Computed values

At the r²SCAN level, corundum V2O3 (space group R-3c) (-1% biaxial strain in the (11-20) plane) shows a magnetic moment of 0.80 μB/atom.